Calculated properties

formula & case & functional & remark & initial-state average ICOHP of the back bonds to Ti left unbroken, for surface O that gains 1 added H neighbours [eV] & ICOHP_avg,after of retained O–Ti back bonds for surface O coordinated by 1 added H [eV] \\
\hline
surface obtained by adsorbing 7.8 HBr per nm² on the bare (101) face of anatase TiO2 & in-plane supercell area: 1.16 nm2 & r²SCAN+rVV10 & a rebuilt layer, which a real surface needn't reach; from a provisional projection & -5.92 & -3.97 \\